Simulation summary

formula; space group; case; functional; result
SnSi2O6; C222; +1.2% equibiaxial strain in (001); r2SCAN meta-GGA; "elastic strain energy 1.224 meV per atom; avg. in-plane stress (+ = tension) 1.156 GPa"
N-Nb2O5; C2/m; +1.5% biaxial strain in the (100) plane; r2SCAN meta-GGA; "elastic strain energy 5.154 meV per atom; avg. in-plane stress (+ = tension) 3.873 GPa"
ordered Ge0.875Si0.125; P-4m2; uniaxial [100] strain of +2%, laterally clamped; GGA-PBEsol; "elastic strain energy 3.781 meV per atom; uniaxial stress (tension positive) 2.546 GPa"
ordered TiIn0.5Al0.5; P4/mmm; -0.8% equibiaxial strain in (100); MACE-MPA-0 (machine-learned potential); "elastic strain energy 1.572 meV per atom; avg. in-plane stress (+ = tension) -1.813 GPa"
ordered Ta0.5Nb0.5As; Imm2; +2.4% equibiaxial strain in (001); DFT-LDA; "elastic strain energy 19.71 meV per atom; avg. in-plane stress (+ = tension) 7.609 GPa"
C15 NbCo2; Fd-3m; +3% uniaxial deformation along [001]; PET-OMat-S (machine-learned potential); "elastic strain energy 7.853 meV per atom; uniaxial stress (tension positive) 6.431 GPa"
ZrPt4Au4; I4/mmm; +0.75% shear deformation between [100] and [001]; EAM (force field); "elastic strain energy 0.094 meV per atom; shear stress 0.248 GPa"
magnesium orthogermanate (Mg2GeO4); I-42d; +1.5% equibiaxial strain in (001); GGA-PBEsol; "elastic strain energy 1.979 meV per atom; avg. in-plane stress (+ = tension) 1.824 GPa"